Simulation summary

- CdPdSn2O7 [Cmcm]: r2SCAN+rVV10 volume 11.4 Å³ per atom